Calculated properties

crystal; symmetry; functional; remark; net magnetization [μB/atom]
Si5O7Cl6; #5; r2SCAN; -; 0.00
Na4PbO4; #2; r2SCAN; -; 0.00
LiTiN2; #166; r2SCAN; -; 0.00
Ir2HfSi; #63; r2SCAN; -; 0.00
In2SiH2Te2; #44; r2SCAN; -; 0.00
Ca3ZnCoO6; #167; r²SCAN+U; -; 0.00
K2CoMn2S4; #21; r2SCAN; -; 0.00
GdLu3S6; #11; r²SCAN+rVV10; -; 0.70
HgIn; #166; r2SCAN; -; 0.00
BiMnVO5; #2; PBEsol; -; 0.00
ZrAuAl; P-6m2; r2SCAN; -; 0.00
Th2Co2AlC; #71; r2SCAN; -; 0.00
Sr2MnOsO6; #87; r²SCAN+rVV10; -; 0.00
ZrMnFe; #74; r2SCAN; -; 1.21
Na2NiCo2S4; C2/m; r²SCAN+rVV10; -; 0.00
CsNi2As2; #15; r2SCAN; -; 0.00
BeB2O3F2; #146; r2SCAN; -; 0.00
Cs2Ag2BeP2; #12; HSE06; -; 0.00
Mn2Ni2SbAs; #115; r2SCAN; -; 1.34
CuFeS4; #14; PBE; -; 0.05
NaCo3O6; #63; r2SCAN; -; 0.00
Er2O2(CN2); #164; r2SCAN; 4f moments left out; 0.00
TlBaAcCuO5; P21; r2SCAN; -; 0.00
RbBaF3; #148; r2SCAN; -; 0.00